PBEsol predicts that AgCu2Al4 (No. 107) (remark: without LO-TO splitting) has a highest Γ-point phonon frequency of 272 cm-1.
rVV10 predicts that FeNiSe4 (No. 12) (remark: without LO-TO splitting) has a highest Γ-point phonon frequency of 254 cm-1.